Calculations on Mg8Rh2In (C2/m) with r2SCAN meta-GGA yield a bulk modulus of 42 GPa.